Computed values

r2SCAN meta-GGA gives Ar at the [1$\bar{1}$0] Σ11 (332) symmetric tilt grain boundary in bcc Mo (substituting for Mo 0.5 Å from the boundary plane, one solute atom per 0.93 nm²) (remark: this method missed its lab check) a segregation energy from a substitutional site in bulk Mo (negative if bound) of -1.16 eV.